We ran isotropic Eliashberg theory in r2SCAN on Mo7Si [Pm-3] (spin-orbit: if heavy) and found that its superconducting temperature by isotropic Eliashberg theory is 6.5 K.
We ran isotropic Eliashberg theory in r2SCAN on Ba5O4 [Immm] (spin-orbit: if heavy) and found that its superconducting temperature by isotropic Eliashberg theory is 0.2 K.
When Th3BiTe2 [P-3m1] is calculated with isotropic Eliashberg theory in PBEsol, the superconducting temperature by isotropic Eliashberg theory is 0.0 K.
We ran isotropic Eliashberg theory in r2SCAN on Al3Ca3SrSi5 [P3m1] and found that its superconducting temperature by isotropic Eliashberg theory is 6.3 K.